First-principles data

HSE06 hybrid DFT predicts that Cd$_{2}$Sn$_{2}$S$_{3}$Se (Cm) (on the lattice of Sn2Pb2S3Se) has a calculated band gap of 1.04 eV.
DD-RSH-CAM predicts that scandium orthotantalate (C2/c) (on the lattice of LuTaO4) has a calculated band gap of 6.55 eV.
PBEsol0 predicts that barium cadmium bismuth fluoride (BaCdBiF) (P4/nmm) (on the lattice of BaMgBiF) has a calculated band gap of 1.51 eV.
mTASK gives Ga2AlP3 (P3m1) (+2% biaxial strain in the (0001) plane) a calculated band gap of 2.51 eV.
DD-r²SCANH gives aluminum orthoarsenate (Cmcm) a calculated band gap of 6.98 eV.
HSE06 hybrid DFT predicts that Li2CuGaF6 (C2/m) has a calculated band gap of 4.27 eV.
HSE06 hybrid DFT predicts that W4Pt (R-3m) (on the lattice of V4Pt) has a calculated band gap of 0.00 eV.
GGA-PBEsol gives Sr$_{3}$NF$_{3}$ (P2$_{1}$/m) a calculated band gap of 1.60 eV.
HSE06 hybrid DFT gives sodium cadmium iridium hydride (NaCdIrH$_{6}$) (F$\bar{4}$3m) (at 7.5 GPa) a calculated band gap of 4.43 eV.
OFR2 predicts that strontium zinc tin silicide (SrZn$_{2}$SnSi) (I4mm) has a calculated band gap of 0.00 eV.
WC predicts that the Ca-Pd-Au compound Ca$_{2}$PdAu (Fm$\bar{3}$m) (+1% biaxial strain in the (110) plane, other dimensions held) has a calculated band gap of 0.00 eV.
DFT-LDA predicts that LaY$_{2}$O$_{4}$I (P4/mmm) (on the lattice of LaSb2O4I) has a calculated band gap of 1.67 eV.
GGA-PBEsol gives palladium indium antimonide (Pd$_{5}$InSb) (P4/mmm) a calculated band gap of 0.00 eV.
DFT-LDA gives ZnGa2O4 (Cmcm) a calculated band gap of 1.84 eV.
HSEsol predicts that V3Mo2 (Fmmm) has a calculated band gap of 0.00 eV.
HSE06 hybrid DFT gives AlBN$_{2}$ (Pm) (+2.4% biaxial strain in the (100) plane) a calculated band gap of 2.66 eV.